Simulation summary

Task: estimate the r2SCAN result for Ag$_5$InSn (space group #15).
Answer: net magnetic moment μ 0.00 Bohr magnetons per atom

Q: What does r2SCAN give for W$_2$NiP$_3$ (space group #12)?
A: The width of the hyperbolic energy window is 0.00 eV, the C*$_{ab}$ is 3, the CIELAB L* is 76.5, the a* is -1, the colour coordinate b* is 3 and the minimum plasma frequency over polarization directions is 2.33 eV.

Task: estimate the r2SCAN result for CaPbTeO6 (space group P312).
Answer: atomic volume 14.0 Å^3/atom

Task: estimate the TASK result for Cu$_2$MgSiSe$_4$ (space group #31).
Answer: calculated electronic band gap 2.15 eV

Task: estimate the r2SCAN result for Li8GeO6 (space group P63cm).
Answer: lattice thermal conductivity along the a axis at 300 K from the Boltzmann transport equation with r2SCAN 7.64 W/m·K, phonon thermal conductivity along b at 300 K from r²SCAN Boltzmann transport calculations 7.64 W/m·K, c-axis phonon thermal conductivity κ$_{ph}$ at T = 300 K (Boltzmann transport equation, r²SCAN meta-GGA) 7.24 W/m·K, mean free path above which phonons carry half of the heat at 300 K (Boltzmann transport, r²SCAN) 36.6 nm, r2SCAN-BTE orientationally averaged lattice thermal conductivity at 300 K in the isotopically pure limit 7.69 W/m·K and four-phonon scattering rate of heat-carrying phonons normalized to their total rate at 300 K (Boltzmann equation, r2SCAN functional) 4.3 %

Q: What does r2SCAN give for HfW$_3$N$_4$ (space group #221)?
A: The enthalpy of formation is -0.27 eV atom⁻¹.

Task: estimate the r2SCAN+rVV10 result for Sc$_3$Ir$_2$ (space group #139).
Answer: K$_0$ 104 GPa

Task: estimate the HSE06 result for rock-salt MgSe (space group Fm-3m).
Answer: calculated minimum vertical gap between the valence and conduction bands 3.59 eV
Experiment gives MgSe (zinc blende, F-43m) a band gap of 4.05 eV (300 K).

Task: estimate the r2SCAN result for Mn$_3$Fe (space group #71).
Answer: shear modulus 77 GPa and Young modulus 179 GPa

Q: What does r2SCAN+rVV10 give for ordered Mg$_{0.2}$Zn$_{0.8}$Se (space group #82) (temperature: 300)?
A: The LTC in the direction of easiest heat flow at 300 K from the phonon Boltzmann equation at the r2SCAN level is 13.69 W/m·K, the r2SCAN-BTE orientationally averaged lattice thermal conductivity at 300 K in the isotopically pure limit is 13.95 W/m·K, the four-phonon scattering rate of heat-carrying phonons normalized to their total rate at 300 K (Boltzmann equation, r2SCAN functional) is 14.1 %, the mean free path above which phonons carry half of the heat at 300 K (Boltzmann transport, r²SCAN) is 242.2 nm, the lattice thermal conductivity along the a axis at 300 K from the Boltzmann transport equation with r2SCAN is 13.69 W/m·K and the phonon thermal conductivity along b at 300 K from r²SCAN Boltzmann transport calculations is 13.69 W/m·K.

Q: What does r2SCAN give for klockmannite cupric selenide?
A: The enthalpy of formation is -0.18 eV atom⁻¹.
Experiment gives it a formation enthalpy of -39.5 kJ/mol (298 K).

Task: estimate the r2SCAN result for ScGaO$_3$ (space group #12) (temperature: 300).
Answer: LTC in the direction of easiest heat flow at 300 K from the phonon Boltzmann equation at the r2SCAN level 32.49 W/m·K, r2SCAN-BTE orientationally averaged lattice thermal conductivity at 300 K in the isotopically pure limit 22.30 W/m·K, four-phonon scattering rate of heat-carrying phonons normalized to their total rate at 300 K (Boltzmann equation, r2SCAN functional) 3.6 %, mean free path above which phonons carry half of the heat at 300 K (Boltzmann transport, r²SCAN) 66.3 nm, lattice thermal conductivity along the a axis at 300 K from the Boltzmann transport equation with r2SCAN 15.76 W/m·K and phonon thermal conductivity along b at 300 K from r²SCAN Boltzmann transport calculations 32.49 W/m·K